Computed values

A gadolinium-for-silicon substitution in 3C-carborundum in F-43m, no. 216 (defect charge of -1) was studied in r2SCAN + T-matrix (remark: not checked against measurements; the defect's scattering is probably a little low; a weak resonance can come from the cell's size), where its resonant phonon-scattering frequency equals 3.3 THz.

Within HSE06 (partly with r2SCAN force constants) + T-matrix, Co on Al's site in wurtzite AlN in P63mc (neutral, 4 unpaired electrons) (remark: not checked against measurements; leaves out scattering by the defect's spin or reorientation) is found to have a resonant phonon-scattering frequency of 4.9 THz.

Interstitial gold in diamond cubic elemental silicon in Fd-3m, no. 227 (defect charge of +1) was studied in r2SCAN + T-matrix (remark: not checked against measurements; rough, as an atom is too loosely held to be harmonic), where its resonant phonon-scattering frequency equals 0.89 THz.

Within HSE06 (partly with r2SCAN force constants) + T-matrix, a hydrogen-for-arsenic substitution in zinc-blende gallium monoarsenide (-2 charge state, H relaxes to an interstitial-like position next to the vacated site) (remark: not checked against measurements; the defect's scattering is probably a little low; a weak resonance can come from the cell's size; from a small supercell, whose images affect the defect strongly; rough, as an atom is too loosely held to be harmonic) is found to have a resonant phonon-scattering frequency of 0.60 THz.

Interstitial magnesium in diamond-cubic germanium (defect charge of +2) was studied in r2SCAN + T-matrix (remark: not checked against measurements), where its resonant phonon-scattering frequency equals 4.5 THz.

Within r2SCAN + T-matrix, interstitial Zn in BN in F-43m (charge +2) (remark: not checked against measurements; the defect's scattering is probably a little low; a weak resonance can come from the cell's size) is found to have a resonant phonon-scattering frequency of 4.9 THz.

Within HSE06 (partly with r2SCAN force constants) + T-matrix, a chromium-for-zinc substitution in IGZO in R3m, no. 160 (ordered configuration, +2 charge state, 2 unpaired spins) (remark: not checked against measurements; the defect's scattering is probably a little low; a weak resonance can come from the cell's size; leaves out scattering by the defect's spin or reorientation; the real, disordered material conducts heat much less well) is found to have a resonant phonon-scattering frequency of 2.3 THz.

Magnesium on a lattice site in carbon in Fd-3m, no. 227 (q = +1, 3 unpaired spins) was studied in HSE06 (partly with r2SCAN force constants) + T-matrix (remark: not checked against measurements; leaves out scattering by the defect's spin or reorientation; from a small supercell, whose images affect the defect strongly), where its resonant phonon-scattering frequency equals 6.4 THz.

Co on Mg's site in MgO in Fm-3m (neutral, 3 unpaired electrons) was studied in HSE06 (partly with r2SCAN force constants) + T-matrix (remark: not checked against measurements; leaves out scattering by the defect's spin or reorientation), where its resonant phonon-scattering frequency equals 5.2 THz.

Within PBEsol (partly with r2SCAN force constants) + T-matrix, Sr on Ga's site in wurtzite GaN in P63mc (charge -1) (remark: not checked against measurements; the defect's scattering is probably a little low; a weak resonance can come from the cell's size; from a small supercell, whose images affect the defect strongly) is found to have a resonant phonon-scattering frequency of 2.6 THz.

A tin-for-indium substitution in zinc-blende indium monoarsenide (defect charge of +1) was studied in r2SCAN + T-matrix (remark: not checked against measurements; the defect's scattering is probably a little low; a weak resonance can come from the cell's size; the host's gap nearly or wholly closes in this functional), where its resonant phonon-scattering frequency equals 2.4 THz.